[Sn(NH<sub>3</sub>)<sub>2</sub>(OH)(H<sub>2</sub>O)]⁺(aq) (distorted seesaw, singlet) was studied in ωB97M-V/SMD//B3LYP-D4 with no outer waters, where its lowest Wiberg bond order from Sn to ammonia equals 0.40, its highest Wiberg bond order from Sn to ammonia equals 0.43, its Wiberg bond order from Sn to hydroxide equals 0.64 and its Wiberg bond order from Sn to water equals 0.14.